{"compound": "bare Cu(111) versus methylated amorphous SiO2 (a model of SiOCH), with 2.8 Si-CH3 and 1.4 OH per nm²", "system": "initial uptake of (tert-butylimido)tris(dimethylamido)tantalum with no inhibitor, precursor at 10 Pa", "method": "transition-state theory on r²SCAN+rVV10 (no better than guessing on published processes)", "remark": "this method missed its lab check on sticking probabilities; first steps on ideal surfaces, not a film's selectivity; one patch of a glass that a learned potential made; the slab may have a lower form; this approach missed its lab check on selectivity; uptake on Cu(111) may be too high; uptake on SiOCH may be too high", "base-10 logarithm of the uptake rate on Cu(111) relative to SiOCH at 150 °C": 0.0, "base-10 logarithm of the uptake rate on Cu(111) relative to SiOCH at 250 °C": 0.0, "base-10 logarithm of the uptake rate on Cu(111) relative to SiOCH at 350 °C": -0.3}